- HgCu2GeTe3S [Cm, No. 8]: r2SCAN+rVV10 rms displacement along one axis at 0 K (Cu) 0.053 Å, rms displacement along one axis at 0 K (Hg) 0.044 Å, rms displacement along one axis at 0 K (Ge) 0.043 Å, rms displacement along one axis at 0 K (Te) 0.040 Å, rms displacement along one axis at 0 K (S) 0.052 Å
- AuYTe2 [R3m, No. 160]: r2SCAN+rVV10 rms displacement along one axis at 0 K (Y) 0.043 Å, rms displacement along one axis at 0 K (Au) 0.042 Å, rms displacement along one axis at 0 K (Te) 0.041 Å
- Cr2MgAg2O8 [Amm2, No. 38]: r²SCAN rms displacement along one axis at 0 K (Ag) 0.047 Å, rms displacement along one axis at 0 K (Mg) 0.063 Å, rms displacement along one axis at 0 K (Cr) 0.045 Å, rms displacement along one axis at 0 K (O) 0.070 Å
- AuGeSiP3 [Cm, No. 8]: r²SCAN rms displacement along one axis at 0 K (Au) 0.039 Å, rms displacement along one axis at 0 K (Ge) 0.041 Å, rms displacement along one axis at 0 K (Si) 0.049 Å, rms displacement along one axis at 0 K (P) 0.048 Å
- BeAg2SiSe4 [I-4, No. 82]: r²SCAN rms displacement along one axis at 0 K (Ag) 0.054 Å, rms displacement along one axis at 0 K (Be) 0.072 Å, rms displacement along one axis at 0 K (Si) 0.048 Å, rms displacement along one axis at 0 K (Se) 0.044 Å
- AlSr2SbTe5 [Cmc2_1, No. 36]: r2SCAN+rVV10 rms displacement along one axis at 0 K (Sr) 0.049 Å, rms displacement along one axis at 0 K (Al) 0.055 Å, rms displacement along one axis at 0 K (Sb) 0.042 Å, rms displacement along one axis at 0 K (Te) 0.042 Å
- NaH6TeO6F [R3, No. 146]: r2SCAN+rVV10 rms displacement along one axis at 0 K (Na) 0.068 Å, rms displacement along one axis at 0 K (H) 0.127 Å, rms displacement along one axis at 0 K (Te) 0.034 Å, rms displacement along one axis at 0 K (O) 0.063 Å, rms displacement along one axis at 0 K (F) 0.068 Å
- MnIn2SeS3 [P1]: r2SCAN+rVV10 rms displacement along one axis at 0 K (Mn) 0.052 Å, rms displacement along one axis at 0 K (In) 0.043 Å, rms displacement along one axis at 0 K (Se) 0.046 Å, rms displacement along one axis at 0 K (S) 0.055 Å
- MnBiBa2S5 [Cmc2_1, No. 36]: r2SCAN+rVV10 rms displacement along one axis at 0 K (Ba) 0.040 Å, rms displacement along one axis at 0 K (Bi) 0.037 Å, rms displacement along one axis at 0 K (Mn) 0.049 Å, rms displacement along one axis at 0 K (S) 0.058 Å
- Ga2MgTeSe3 [P1, No. 1]: r2SCAN+rVV10 rms displacement along one axis at 0 K (Mg) 0.061 Å, rms displacement along one axis at 0 K (Ga) 0.045 Å, rms displacement along one axis at 0 K (Te) 0.041 Å, rms displacement along one axis at 0 K (Se) 0.045 Å
- SrTiTeO6 [P312]: r²SCAN rms displacement along one axis at 0 K (Sr) 0.042 Å, rms displacement along one axis at 0 K (Ti) 0.041 Å, rms displacement along one axis at 0 K (Te) 0.031 Å, rms displacement along one axis at 0 K (O) 0.056 Å
- AlGaMgTe3Se [P1, No. 1]: r2SCAN+rVV10 rms displacement along one axis at 0 K (Mg) 0.063 Å, rms displacement along one axis at 0 K (Ga) 0.046 Å, rms displacement along one axis at 0 K (Al) 0.055 Å, rms displacement along one axis at 0 K (Te) 0.042 Å, rms displacement along one axis at 0 K (Se) 0.046 Å